* ximengite (BiO4P): DFT-HSE06 calculated band gap 5.8 eV [experiment: BiO4P (phase not stated): band gap = 3.7 eV]
* Hg4CdAs2I4 [P21]: r2SCAN+rVV10 density 6.94 g/cm³, energy above competing phases -4 meV/atom, cohesive energy 1.80 eV/atom